[r2SCAN+rVV10] C2H8Cl2CoN4S2 (Cc): electron effective mass m_e* at 2° from a = 8.1 m_e, electron effective mass m_e* along the b direction = 9.1 m_e